First-principles data

crystal; space group; system; theory; formation energy [eV]
monoclinic Ga₂Sr₂Ge; C2/m; neutral Kr in an interstitial position, supercell size: 30 atoms, reference: pure elements; PET-OMat-S (machine-learned potential); 1.78